Simulation summary

PBEsol ΔSCF on r2SCAN+rVV10 geometries gives an O atom (in C9H24HfN3O3; bonded to H and O; donating an H bond to O) of the adsorbed product of the step O-Hf(NEtMe)3* + O3 → O-Hf(NEtMe)2(NMeCHMe-OOOH)* (earlier: Hf(NEtMe)4 binds at O-H and loses NEtMe as HNEtMe) on OH-terminated m-HfO2(-111) (terminal OH: 2.3 nm⁻², bridging OH: 2.3 nm⁻²) (adsorbed at a surface density of 0.76 × 10¹⁴ per cm²) (remark: its lab check passed, but had no case like this; the product may have lower forms; less sure, as electrons probably drifted into a level that the hole pulls down) a core-level O 1s binding energy (from the vacuum level of the adsorbate-free surface, calibrated to one measured line) of 538.93 eV and a core-level O 1s binding-energy shift (relative to the substrate's own line) of 3.58 eV.

HSE06 ΔSCF on r2SCAN+rVV10 geometries predicts that a surface O atom (bonded to Si, and to Hf of the adsorbate; 0.4 Å below the adsorbate-free surface's top heavy atom) beside the adsorbed product of the step Hf-O-H* + SiMe3(NMe2) → Hf-O-SiMe3* + HNMe2 (earlier: HfCl4 binds at O-H and loses Cl as HCl, then H2O replaces the grafted group's Cl with OH, releasing HCl (three times)) on SiO2(101) (α-cristobalite, single SiOH: 4.9 nm⁻²) (adsorbed at a surface density of 0.61 × 10¹⁴ per cm²) (remark: its lab check passed, but had no case like this; the product may have lower forms) has a core-level O 1s binding energy (from the vacuum level of the adsorbate-free surface, calibrated to one measured line) of 537.09 eV and a core-level O 1s binding-energy shift (relative to the substrate's own line) of -0.86 eV.

r2SCAN ΔSCF on r2SCAN+rVV10 geometries gives an O atom (bonded to C and Ti, and to Al of the surface; one of 3 alike) of intact adsorbed Ti(OiPr)4 on bare alpha-Al2O3 (0001) (adsorbed at a surface density of 0.73 × 10¹⁴ per cm²) (remark: its lab check passed, but had no case like this) a core-level O 1s binding energy (from the vacuum level of the adsorbate-free surface, calibrated to one measured line) of 536.91 eV, a core-level O 1s binding-energy shift (relative to the substrate's own line) of 1.58 eV, an initial-state part of the O 1s shift (relative to the substrate's own line) of 1.78 eV and a final-state (screening) part of the O 1s shift (relative to the substrate's own line) of -0.20 eV.